Formula; System; Method; Remark; Result
reaction Mo((CH3)3CN)2(N(CH3)2)2* → Mo(CH3C(CH2)(CH3)N)((CH3)3CN)(N(CH3)2)2* + H* on Mo(110) precovered with 9.1 O per nm²; supercell area of 1.75 nm²; rev-vdW-DF2; this method missed its lab check on clean surfaces' barriers; "energy of the transition state relative to the gas-phase reactant -1.70 eV; energy of the transition state less that on the clean surface, both relative to the gas 2.22 eV"
reaction RhCp(CO)2* → RhCp(CO)* + CO* on Rh(211); -; r2SCAN+rVV10//rev-vdW-DF2; "the same calculation in rev-vdW-DF2 missed its lab check; a lower path, on which other bonds change too, may exist; the barrier may be far too high, as the path may not begin at the reactant's lowest pose; it probably has a faster way to split; the slab's lower magnetic state isn't used"; energy of the transition state relative to the gas-phase reactant -4.67 eV